DFT results

When an In atom (with a share of the trapped electrons; neighbours O at 2.08, 2.10 and 2.23 Å; nearest metal Zn at 2.66 Å; 1.57 Å from the defect) at an O vacancy holding one H (charge -1; as H on metal; the missing O was bonded to 1 In and 3 Zn; nearest metals In at 1.6 Å, In at 1.8 Å, Zn at 2.0 Å, Zn at 3.6 Å and In at 3.9 Å) in amorphous InGaZnO4 (cooled at 270 K/ps) is calculated with HSE06 ΔSCF on r2SCAN geometries (remark: not checked against measurements; a learned potential made the glass; metals trap two of the electrons, and in HSE06 such forms are almost never as stable as charge +1; includes a lasting rearrangement of the glass; without the cell's charged background, about 0.2 eV higher per unit of positive charge), the In 3d core-level binding energy shift relative to the In average in the defect-free film is 0.46 eV.